Computed values

compound  symmetry  case  theory  remark  static permittivity  observed
Mg2LaSbO6  R3  -  PBEsol  -  14.4  -
K₂Ga₂IBr₅  P1  -  PBEsol  doubtful  13.8  -
wurtzite AlAs  P6₃mc  +2% uniaxial strain along [0001]  PBEsol  -  11.7  unstrained AlAs (zincblende, F-43m): static permittivity 10.1 (298 K)
InAlPAs  Pmm2  +3% uniaxial strain along [001], other dimensions held  PBEsol  doubtful  13.9  -
KScTe₂ (potassium scandium telluride)  P6₃/mmc  -  PBEsol  doubtful  16.7  -
ScZrTaO₆ (scandium zirconium tantalum oxide)  P3̄1c  -  PBEsol  -  36.1  -
MgSc₂S₄ thiospinel  -  -  PBEsol  -  15.7  -
NaGaCl₃Br  P1  -  PBEsol  -  7.0  -
CsZnIrCl6  P312  -  PBEsol  -  6.0  -
wurtzite BeO  P63mc  -  PBEsol  -  7.1  static permittivity 6.7 (at 1 GHz)
Li₂CdSiSe₄  I4̄2m  -  PBEsol  -  8.7  -
Zn₂Cd₃SSe₄  Imm2  -  PBEsol  doubtful  10.9  -